amorphous Ga-Zn-O with Ga:Zn = 5:1, O atom (bonded to 2 Ga and 1 Zn; 2.68 Å from the defect) at an O vacancy (charge +2; the missing O was bonded to 2 Ga and 2 Zn; nearest metals Ga at 2.2 Å, Ga at 2.4 Å, Zn at 2.5 Å, Zn at 2.8 Å and Ga at 3.4 Å) by LAK on r2SCAN geometries (remark: such values missed their lab check; a learned potential made the glass) → quadrupole coupling C_Q of ¹⁷O 6.13 MHz
amorphous indium gallium zinc oxide with an atomic ratio of In:Ga:Zn = 1:1:4, O atom (bonded to 1 Ga and 3 Zn; to 1 Ga and 2 Zn without the defect; 2.63 Å from the defect) at interstitial H (charge -1; as H on metal; nearest metals Zn at 1.6 Å, Zn at 1.7 Å, Ga at 3.0 Å, Ga at 3.1 Å and Zn at 3.6 Å) by r²SCAN (remark: such values missed their lab check; a learned potential made the glass; usually not the lowest form at this charge) → quadrupole coupling C_Q of ¹⁷O -2.59 MHz, field-gradient asymmetry η 0.80
amorphous In-Ga-Zn oxide (In:Ga:Zn = 5:1:6), O atom (bonded to 1 Ga and 2 Zn; 3.08 Å from the defect) at interstitial H (charge +1; as a hydroxyl; nearest metals Zn at 2.4 Å, Ga at 2.5 Å, In at 2.7 Å, In at 2.7 Å and In at 3.0 Å) by HSE06 on r2SCAN geometries (remark: such values missed their lab check; a learned potential made the glass; includes a lasting rearrangement of the glass) → quadrupole coupling C_Q of ¹⁷O 4.79 MHz
amorphous In-Ga-O with In:Ga = 2:1, O atom (bonded to 2 In and 1 Ga; 3.57 Å from the defect) at an O vacancy (charge +2; the missing O was bonded to 4 In; nearest metals In at 2.2 Å, In at 2.4 Å, In at 2.6 Å, In at 2.7 Å and In at 3.5 Å) by r²SCAN (remark: such values missed their lab check; a learned potential made the glass) → quadrupole coupling C_Q of ¹⁷O 5.53 MHz, field-gradient asymmetry η 0.36